| Formula | Symmetry | System | Functional | Remark | Strain energy [meV/atom] | Uniaxial stress (tension positive) [GPa] |
|---|---|---|---|---|---|---|
| ordered MgMnSi0.75Ge0.25 | #107 | +0.5% uniaxial strain along [110] | HSE06 | not the ground state; doubtful | 0.140 | 0.488 |